{"compound": "RhNb4S8", "space_group": "P63/mmc", "method": "r2SCAN", "real part of the dielectric function at 633 nm": 9.3, "imaginary part of the relative permittivity at 633 nm": 10}
{"compound": "Fe5Ga", "space_group": "Cmmm", "method": "r2SCAN", "real part of the dielectric function at 633 nm": -3.2, "imaginary part of the relative permittivity at 633 nm": 17}
{"compound": "BaSrPtAg", "space_group": "Amm2", "method": "r2SCAN", "real part of the dielectric function at 633 nm": -0.46, "imaginary part of the relative permittivity at 633 nm": 9.8}
{"compound": "InRhHfMg", "space_group": "P4mm, tetragonal", "method": "r2SCAN", "real part of the dielectric function at 633 nm": 0.67, "imaginary part of the relative permittivity at 633 nm": 30}